* (101) face of alpha-cristobalite SiO2 with 2.4 O-bound trimethylsilyl groups and 2.4 OH groups per square nanometre, C atom (in C5H10O2; bonded to 2 O and C, and to C of the surface) of reacted tBuCOOH (turned into C6H13O2 (with CH3 from the slab, on Si)), coverage 0.61 per nm²: r2SCAN+rVV10 (remark: one of several forms of this termination; other products may be lower) shortest C–O bond 1.41 Å, C-O bond length (max) 1.44 Å, interatomic distance between bonded C atoms 1.56 Å, bond length from adsorbate C to surface C 1.52 Å, vertical offset Δz from the highest non-H atom of the pre-adsorption surface -0.3 Å